Simulation summary

When the third transition state in the aqueous cleavage of the Zn-O bond of Zn(OH)(H2O)2-OSn(OH)3 (a cluster model of an oxide of In, Ga, Zn or Sn, such as IGZO or ITO) by HF2⁻ (3 further explicit waters, etchant at 1 mol/L, a path on which the metal first binds the new group; at this point: Zn-O breaks) is calculated with ωB97M-V/SMD//B3LYP-D4, the IAO partial charge of the central Zn is 1.59 e and the partial charge on the leaving oxygen from intrinsic atomic orbital analysis is -0.91 e.

We ran ωB97M-V/SMD//B3LYP-D4 on splitting of Si(OSiH3)(CH3)2–OSiH3 (a cluster mimicking low-k organosilica) at the Si–O bond by HF2⁻ under aqueous conditions (with 3 extra explicit water molecules and 1 M etchant, via an associative route) (remark: this method missed its lab check) and found that its overall free-energy barrier ΔG‡ (25 °C, largest climb from the reactants or any earlier minimum) is 79.5 kJ/mol, its log10 of the Eyring rate constant per bond (s⁻¹) at 25 °C and 1 M etchant is -1.1 and its log_10 of the second-order transition-state theory rate constant per bond in M⁻¹ s⁻¹ (25 °C, dilute limit) is -1.1.